compound, functional, result
"one antimony atom migrating via the Si⁰–Si⁺¹–O pathway (entry 40, with a 2.33 Å Si–Si bond and a 140° Si–O–Si angle) at the model A interface between (111) silicon and SiO₂ at a strain of +6.0%", "r2SCAN (CP2K, on a learned potential's structure, spin orbit: False)", energy after the jump minus energy before 1.22 eV; diffusion barrier 1.50 eV
"As_Si in the film at the a-Ti₀.₅₀Si₀.₅₀/Si interface (sample 8, site 13, neighbors: 6 Ti, 1 Si)", "r2SCAN (VASP, relaxed)", bulk-to-site segregation energy -1.02 eV; ΔSBH for electrons 0.0105 eV; extra volume due to the impurity atom 1.76 Å³
O adsorbed on monolayer Re on Pt(111) under +5% strain, PET-MAD (a learned potential), O adatom adsorption energy (1/4 ML) -5.51 eV; E_ads(O) from 1/4 to 1/2 ML -5.08 eV; differential adsorption energy of oxygen on going from 1/2 to 1 monolayer -3.12 eV; frequency of the oxygen vibration normal to the surface at 1/4 ML coverage 402 cm⁻¹
O* on strained Nb(110) (ε = +5%), BEEF-vdW (Quantum ESPRESSO), O adatom adsorption energy (1/4 ML) -5.13 eV; work-function change Δφ at 1/4 monolayer -0.14 eV
"a (10-12) grain boundary in Ru with its tight atom taken out, in a 3-fold cell", "r2SCAN (our DFT code, relaxing)", grain boundary segregation energy per defect -1.43 eV; grain boundary energy (GBE) 1.45 J m⁻²; excess volume Vex 0.189 Å
"substitutional P on Si site 3 (2 Ti, 1 Ge and 2 Si neighbors) in plane 1 of the amorphous Ti₀.₆₂(Si,Ge)0.38/Si₀.₅Ge₀.₅ interface (sample 1)", "a tunnelling model on r2SCAN (VASP, relaxed, force limit: 0.01)", common logarithm of the specific contact resistance ρc in Ω·cm² -9.18
O₂ on Ir(111) at an oxygen coverage of 1/2 ML, BEEF-vdW (VASP), Ea for O₂ dissociation 0.32 eV; adsorption energy of dissociatively adsorbed O₂ -1.09 eV; work function prior to adsorption of O₂ 6.44 eV
Σ11(113) GB in Ir with substitutional Si at the compressed site, "r2SCAN (our DFT code, on a learned potential's structure, coarse mesh)", grain boundary segregation energy per defect -0.36 eV; grain boundary energy (GBE) 0.169 J m⁻²
"O hopping along Si³⁺-O-Si⁴⁺ at a Si(111)/SiO2 interface, model A (across 22: Si-O-Si 141°) at -2.4% strain with charge -1", PET-MAD (a learned potential), formation energy referenced to the atom in crystalline Si and the host in the same charge state 4.99 eV; energy after the jump minus energy before 0.000 eV
"Pt migration along Si⁴⁺-O-Si⁴⁺ in amorphous SiO₂ (model A, across site 1, Si-O-Si angle 119°)", PET-MAD (a learned potential), energy after the jump minus energy before -0.300 eV; diffusion barrier 0.562 eV
"Si migration pathway Si³⁺–O–Si⁴⁺ (across 32, θ(Si–O–Si) = 155°) in structure C of the Si(110)–SiO₂ interface at strain ε = -4.0%", PET-MAD (a learned potential), "defect formation energy E_form, taking the atom in crystalline silicon as the reference 4.76 eV; diffusion barrier 0.985 eV"
"elementary diffusion step of C along Si(IV)–O–Si(IV) unit no. 10 (bridging angle 125°) of the amorphous SiO₂ network, model C", PET-MAD (a learned potential), "defect formation energy E_form, taking the atom in crystalline silicon as the reference 4.81 eV; diffusion barrier 0.649 eV"
oxygen on Rh(111), "BEEF-vdW (Quantum ESPRESSO, free layers: 2, k points: 12, layers: 4)", O adatom adsorption energy (1/4 ML) -1.80 eV; work-function change Δφ at 1/4 monolayer 0.65 eV; frequency of the oxygen vibration normal to the surface at 1/4 ML coverage 456 cm⁻¹
O* on strained Cu(111) (ε = +7.5%), the mean of r2SCAN and BEEF-vdW, O adatom adsorption energy (1/4 ML) -1.93 eV; E_ads(O) from 1/4 to 1/2 ML -0.857 eV; differential adsorption energy of oxygen on going from 1/2 to 1 monolayer 0.546 eV; work-function change Δφ at 1/4 monolayer 0.94 eV; energy change ΔE for reversing the order of the top two layers beneath an oxygen adlayer 0.00 eV per atom
a Σ7 twist (0001) grain boundary in Ru with O in hole 1, PET-MAD (a learned potential), grain boundary segregation energy per defect -1.13 eV; excess volume Vex 0.214 Å
"Sb substituting for Si in plane 2 (site 1, 4 Si neighbors) at the a-Y₀.₃₃Si₀.₆₇/Si interface, sample 2", HSE06 with spin–orbit coupling, bulk-to-site segregation energy -0.743 eV; ΔSBH for electrons -0.454 eV
adsorbed oxygen on a single-layer Pt skin on Os(0001), PET-MAD (a learned potential), O adatom adsorption energy (1/4 ML) -1.77 eV; E_ads(O) from 1/4 to 1/2 ML -0.959 eV; differential adsorption energy of oxygen on going from 1/2 to 1 monolayer 0.0905 eV; frequency of the oxygen vibration normal to the surface at 1/4 ML coverage 420 cm⁻¹
Σ = 11 (332) CSL boundary in copper with C inserted in void 2 and S in place of the tightly packed Cu atom, PET-MAD (a learned potential), grain boundary segregation energy per defect 0.484 eV; grain boundary energy (GBE) 1.29 J m⁻²; excess volume Vex 0.982 Å
insertion reaction SiHF + H₃Si–Cl → H₃Si–SiHF–Cl, "MP2 (PySCF, basis: jun-cc-pV(Q+d)Z)", binding energy (BE) of the intermediate complex 20.76 kJ mol⁻¹; insertion barrier relative to separated reactants 8.25 kJ mol⁻¹
adsorbed oxygen on a single-layer Tc skin on Ru(0001), BEEF-vdW (Quantum ESPRESSO), O adatom adsorption energy (1/4 ML) -3.44 eV; E_ads(O) from 1/4 to 1/2 ML -3.19 eV; work-function change Δφ at 1/4 monolayer 0.16 eV
oxygen on the (0001) face of scandium, "BEEF-vdW (Quantum ESPRESSO, free layers: 2, k points: 12, layers: 4)", O adatom adsorption energy (1/4 ML) -6.32 eV; work-function change Δφ at 1/4 monolayer 0.12 eV
oxygen on the (0001) face of titanium, the mean of r2SCAN and BEEF-vdW, O adatom adsorption energy (1/4 ML) -6.08 eV; E_ads(O) from 1/4 to 1/2 ML -5.76 eV; differential adsorption energy of oxygen on going from 1/2 to 1 monolayer -4.96 eV; work-function change Δφ at 1/4 monolayer -0.19 eV; frequency of the oxygen vibration normal to the surface at 1/4 ML coverage 461 cm⁻¹; energy change ΔE for reversing the order of the top two layers beneath an oxygen adlayer 0.00 eV per atom
Σ3 (110) twist boundary in molybdenum with interstitial carbon at position 2, PET-MAD (a learned potential), grain boundary segregation energy per defect -1.16 eV; excess volume Vex 0.261 Å
"Sb at film void site 2 (neighbors Zr ×4, Si ×5) in a-Zr₀.₅₀Si₀.₅₀/Si contact stack sample #2", DFT-r2SCAN, extra volume due to the impurity atom 19.5 Å³; residual energy following removal of the dopant impurity -0.00082 eV; abs(ΔV) remaining after removal of the dopant 0.41 Å³
amorphous Ti₀.₅₀Si₀.₅₀ contact on Si (wide sample 3) with Se in place of the Si atom at site 6 in the film (adjacent to 7 Ti and 2 Si), "a tunnelling model on HSE06 (our DFT code, unrelaxed)", common logarithm of the specific contact resistance ρc in Ω·cm² -9.28
oxygen on Fe(110) at +6% strain, "BEEF-vdW (VASP, free layers: 2, k points: 12, layers: 4)", O adatom adsorption energy (1/4 ML) -3.24 eV; frequency of the oxygen vibration normal to the surface at 1/4 ML coverage 429 cm⁻¹
"Al for Si in plane 5 (site 2, with 4 Si as neighbours) at a contact of amorphous Ti0.50Si0.50 on Si, sample 20", HSE06 with spin–orbit coupling, bulk-to-site segregation energy -0.257 eV; ΔSBH for electrons 1.20 eV
"wide sample 9 of the a-Ti₀.₅₀(Si,Ge)0.50/Si₀.₅Ge₀.₅ contact stack with one Si atom of the amorphous film (site 30, adjacent to 7 Ti and 1 Si) replaced by Se", "PET-MAD (a learned potential, unrelaxed)", bulk-to-site segregation energy -1.68 eV
"O₂ on +2%-strained, adsorbate-free Pt(111)", the mean of r2SCAN and BEEF-vdW, Ea for O₂ dissociation 0.00 eV; adsorption energy of dissociatively adsorbed O₂ -2.42 eV; work function prior to adsorption of O₂ 5.71 eV
"Sn for Si in the film (site 14, with 6 Ti as neighbours) at a contact of amorphous Ti0.62Si0.38 on Si, sample 1", "PET-MAD (a learned potential, unrelaxed)", bulk-to-site segregation energy -0.528 eV
oxygen on Be(0001) at +3.6% strain, r2SCAN (VASP), O adatom adsorption energy (1/4 ML) -4.15 eV; E_ads(O) from 1/4 to 1/2 ML -4.46 eV; differential adsorption energy of oxygen on going from 1/2 to 1 monolayer -3.77 eV; work-function change Δφ at 1/4 monolayer 0.28 eV; frequency of the oxygen vibration normal to the surface at 1/4 ML coverage 435 cm⁻¹
oxygen on Pd(111) at -4% strain, PET-MAD (a learned potential), O adatom adsorption energy (1/4 ML) -1.97 eV; E_ads(O) from 1/4 to 1/2 ML -1.15 eV; differential adsorption energy of oxygen on going from 1/2 to 1 monolayer 0.428 eV; frequency of the oxygen vibration normal to the surface at 1/4 ML coverage 495 cm⁻¹